Q: What does PBEsol on rescaled r2SCAN geometries give for C hopping between interstitial positions in cubic silver (Ag) [Fm3̄m, #225] (remark: the same calculation in r2SCAN missed its lab check on diffusivities)?
A: The 3D migration energy barrier Em without zero-point correction is 0.90 eV and the 3D diffusion barrier with r2SCAN zero-point correction is 0.88 eV.

Task: estimate the RPBE on rescaled r2SCAN geometries result for P hopping between interstitial positions in cubic trinickel aluminide (Ni₃Al) [Pm3̄m, #221] (the diffusing phosphorus pushes a host nickel atom off its site and takes its place along the way) (remark: not checked against measurements; run without spin, though r2SCAN would give the crystal moments).
Answer: 3D migration energy barrier Em without zero-point correction 1.62 eV and 3D diffusion barrier with r2SCAN zero-point correction 1.57 eV

Task: estimate the r2SCAN+rVV10 on rescaled r2SCAN geometries result for H hopping between interstitial positions in hexagonal tantalum disilicide (TaSi₂) [P6₂22, #180] (remark: not checked against measurements).
Answer: 3D migration energy barrier Em without zero-point correction 0.55 eV and 3D diffusion barrier with r2SCAN zero-point correction 0.52 eV

Q: What does r2SCAN give for Ar hopping between interstitial positions in hexagonal ruthenium (Ru) [P6₃/mmc, #194] (remark: not checked against measurements; the small cell strains the interstitial, raising its energy; the small cell strains the saddle, raising its energy)?
A: The 3D migration energy barrier Em without zero-point correction is 1.02 eV and the migration energy for three-dimensional diffusion including zero-point energy is 1.00 eV.

Task: estimate the r2SCAN+rVV10 on rescaled r2SCAN geometries result for Br hopping between interstitial positions in cubic AlOs [Pm3̄m, #221] (remark: not checked against measurements; the small cell strains the interstitial, raising its energy; the small cell strains the saddle, raising its energy).
Answer: 3D migration energy barrier Em without zero-point correction 1.04 eV and 3D diffusion barrier with r2SCAN zero-point correction 1.03 eV

Q: What does r2SCAN give for B hopping between interstitial positions in cubic zirconium carbide (ZrC) [Fm3̄m, #225] (remark: not checked against measurements)?
A: The 3D migration energy barrier Em without zero-point correction is 0.38 eV and the migration energy for three-dimensional diffusion including zero-point energy is 0.38 eV.

Q: What does PBEsol on rescaled r2SCAN geometries give for C migration by the interstitial mechanism in Re [P63/mmc] (remark: the same calculation in r2SCAN missed its lab check on diffusivities)?
A: The 3D migration energy barrier Em without zero-point correction is 2.92 eV and the 3D diffusion barrier with r2SCAN zero-point correction is 2.88 eV.

Q: What does RPBE on rescaled r2SCAN geometries give for F hopping between interstitial positions in tetragonal tungsten disilicide (WSi₂) [I4/mmm, #139] (remark: not checked against measurements)?
A: The 3D migration energy barrier Em without zero-point correction is 0.44 eV and the 3D diffusion barrier with r2SCAN zero-point correction is 0.43 eV.

Q: What does r2SCAN give for B hopping between interstitial positions in trigonal tantalum hemicarbide (Ta₂C) [P3̄m1, #164] (remark: not checked against measurements; a lower path may have been missed)?
A: The 3D migration energy barrier Em without zero-point correction is 3.79 eV and the migration energy for three-dimensional diffusion including zero-point energy is 3.78 eV.

Task: estimate the PBEsol on rescaled r2SCAN geometries result for Br hopping between interstitial positions in cubic zirconium nitride (ZrN) [Fm3̄m, #225] (resting state: Br_N + kicked-out N) (remark: not checked against measurements; the small cell strains the interstitial, raising its energy; the small cell strains the saddle, raising its energy).
Answer: 3D migration energy barrier Em without zero-point correction 2.78 eV and 3D diffusion barrier with r2SCAN zero-point correction 2.77 eV

Q: What does r2SCAN give for P hopping between interstitial positions in cubic cobalt monosilicide (CoSi) [P2₁3, #198] (resting state: P_Si + kicked-out Si) (remark: not checked against measurements; the barrier for three-dimensional diffusion is at rougher settings; one hop wasn't confirmed by a DFT saddle, so a barrier may be higher; reaching this path from the most stable site may cost more)?
A: The 3D migration energy barrier Em without zero-point correction is 0.85 eV and the migration energy for three-dimensional diffusion including zero-point energy is 0.84 eV.

Q: What does r2SCAN+rVV10 on rescaled r2SCAN geometries give for He migration by the interstitial mechanism in IrO2 [P42/mnm] (remark: not checked against measurements)?
A: The 3D migration energy barrier Em without zero-point correction is 1.64 eV and the 3D diffusion barrier with r2SCAN zero-point correction is 1.67 eV.